With PBEsol at r2SCAN's lattice, we obtain for C on As's site next to Te on As's site in CuAu-I ordered InGaAs2 (P-4m2) (In and Ga in alternate (001) planes (the real alloy is mostly random), charge 0, Cs symmetry, local vibrational mode: the 2nd highest of 3, mainly a stretch of Ga-C) a harmonic mode frequency ω (64-site supercell, Brillouin zone sampled at one point) of 542 cm^-1.
Calculations on the band of the antisymmetric C-H stretch of CH3 bonded to C (8 modes per cell) at the reacting site after the step O-SiMe3* + [AlMe2(OiPr)]2 → O-Al2Me3(OiPr)2* + SiMe4 (earlier: SiMe3(NMe2) binds at O-H and loses NMe2 as HNMe2) on α-cristobalite SiO2(101) surface with 4.9 single silanol groups per nm² (lateral cell size 1.6 nm²) with rev-vdW-DF2 (remark: such values missed their lab check in r2SCAN+rVV10; the product may have lower forms) yield an intensity-weighted mean harmonic frequency of 3018 cm^-1.